wurtzite cadmium telluride (space group P6$_3$mc, #186) was studied in MACE-MPA-0 (machine-learned potential), where its K$_0$ equals 33 GPa. When CdTe (F-43m) is measured, the bulk modulus is 42.1 GPa.
coccinite (mercury(II) iodide) was studied in rev-vdW-DF2, where its K$_0$ equals 14 GPa. Experiment gives HgI2 (P42/nmc) a bulk modulus of 15.08 GPa (tetragonal, 293 K, adiabatic, Hill average from single-crystal constants, ultrasonic pulse).
Eu$_2$STe (space group P4/mmm, #123) was studied in DFT-PBE, where its K$_0$ equals 40 GPa.
Within PET-OMat-S (machine-learned potential), Cu7Ni (space group Fm-3m) is found to have a K$_0$ of 152 GPa.
Within DFT-PBEsol, lithium tungsten oxide (LiWO$_3$) (space group R-3c, #167) is found to have a K$_0$ of 151 GPa.
Within DFT-PBE, tungsten triselenide (WSe$_3$) (space group Pm-3m, #221) is found to have a K$_0$ of 77 GPa.
galena (lead sulphide) (space group Fm-3m, #225) was studied in MS2, where its K$_0$ equals 62 GPa. When it is measured, the bulk modulus is 59.3 GPa (galena).
KYSi$_2$O$_6$ (space group P4/mmm, #123) (at 4 GPa) was studied in DFT-PBEsol, where its K$_0$ equals 248 GPa.
Within PET-OMat-S (machine-learned potential), Ag3Cu3Sn2 (space group Amm2) is found to have a K$_0$ of 85 GPa.
manganese(II) selenide (MnSe) (space group P6$_3$/mmc, #194) was studied in DFT-PBEsol, where its K$_0$ equals 54 GPa.
Within PET-OMat-S (machine-learned potential), ruthenium iron silicide (RuFe$_3$Si$_4$) (space group R3, #146) is found to have a K$_0$ of 209 GPa.
Ga4P2AsSb (space group R3m) was studied in DFT-PBE, where its K$_0$ equals 61 GPa.
Sc5AlN6 (space group P-6m2) was studied in DFT-PBEsol, where its K$_0$ equals 174 GPa.
Within PET-OMAD-S (machine-learned potential), TlCl (space group Fm-3m) is found to have a K$_0$ of 23 GPa. Experimentally, TlCl (Pm-3m) has a bulk modulus of 24 GPa (adiabatic).
MgHgS2 (space group R3m) was studied in PET-MAD-S 1.6 (machine-learned potential), where its K$_0$ equals 56 GPa.
Within DFT-PBEsol, 2H-SiGe is found to have a K$_0$ of 81 GPa.
Within MACE-MPA-0 (machine-learned potential), WTaC2 (space group P4/mmm) (on the lattice of NbTaC2) is found to have a K$_0$ of 293 GPa.
CoCu$_2$ intermetallic (space group I4/mmm, #139) was studied in PET-OMat-S (machine-learned potential), where its K$_0$ equals 160 GPa.
Within PET-OMAD-S+D3(BJ) (machine-learned potential), Al2TeSe (space group R3m) is found to have a K$_0$ of 36 GPa.
Within MACE-MPA-0 (machine-learned potential), InAlPSb (space group R3m, #160) (at 3 GPa) is found to have a K$_0$ of 75 GPa.
barium tin titanium oxide (Ba$_3$SnTi$_2$O$_9$) (space group Amm2, #38) was studied in MACE-MPA-0+D3(BJ) (machine-learned potential), where its K$_0$ equals 121 GPa.
Mn$_6$IrPt intermetallic (space group P-6m2, #187) was studied in PET-OMat-S (machine-learned potential), where its K$_0$ equals 183 GPa.
CaHfNi10 (space group P6/mmm) was studied in PET-OMat-S (machine-learned potential), where its K$_0$ equals 157 GPa.
hafnium zirconium sulfide (Hf$_2$Zr$_3$S$_{10}$) (space group C2/m, #12) was studied in SevenNet-l3i5 (machine-learned potential), where its K$_0$ equals 104 GPa.